Calculated properties

[MACE-MPA-0 (machine-learned potential)] CdBeSe₂ (Pna2₁): elastic Debye temperature θ_D = 266.9 K